Calculated properties

Formula  Case  Method  IAO charge on Ca [e]  q_IAO(cat) [e]  IAO group charge averaged over the water ligands [e]  Maximum hydrogen IAO charge [e]
monocation [Ca(C₆H₅O₂)(H₂O)₅]⁺ in water solution  pentagonal bipyramidal, singlet, ligand bound by 1 phenolic O and 1 phenolic OH, protonated at coordinated phenolic O; ligand, in any protonation state: catecholate  ωB97M-V/SMD//B3LYP-D4 with no outer waters  1.77  -0.90  0.03  0.430